First-principles data

HfSeTe, 2D sheet / DFT (PBEsol) / lattice parameter a: 3.797 Å / average nearest-neighbor distance: 2.721 Å / height difference Δz between the highest and lowest atoms: 3.339 Å
NaCrSe2 [R-3m] / r2SCAN meta-GGA (remark: doubtful: it includes the strain energy of another functional's geometry) / formation enthalpy: -1.10 eV/atom
K2PtH4 [I4/mmm] / DFT (PBEsol) / static dielectric constant: 5.9
Hf4ZrC2N3 [Imm2] / PET-OMat-S (machine-learned potential) / average volume per atom: 12.1 Å^3/atom
ZrMoN2 [P-6m2], +1% biaxial strain in the (0001) plane / DFT (PBE) / electronic density of states near the Fermi level (within about 0.2 eV): 0.259 states/eV per atom / Fermi velocity averaged over the Fermi surface: 2.355 10⁵ m/s
orthorhombic ordered Sn0.5Ge0.5O2 [#65], +1.2% uniaxial strain parallel to [010] / PET-OMat-S (machine-learned potential) / average volume per atom: 11.3 Å^3/atom
chalcopyrite CuInSe2 [I-42d], +1% biaxial strain in the (001) plane / PET-OMat-S (machine-learned potential) / strain energy E_s: 0.829 meV per atom / mean in-plane stress (negative in compression): 0.521 GPa
monoclinic LaYTa2S8 [#8] / r²SCAN+rVV10 / formation enthalpy: -1.59 eV/atom